First-principles data

* CuUC$_2$(100) slab (P4/nmm), film thickness 5.2 Å: DFT-PBEsol surface energy 2.50 J/m2